compound; system; theory; net atoms-in-molecules (AIM) charge of the adsorbate [e]; adsorption-induced work function change at a coverage of one adsorbate per 1.02 nm² [eV]; top harmonic vibrational frequency of the adsorbed species [cm^-1]
Ru(dmbd)(CO) adsorbed on Ru(0001); dmbd: 2,3-dimethylbutadiene; rev-vdW-DF2; -0.43; -0.80; 3107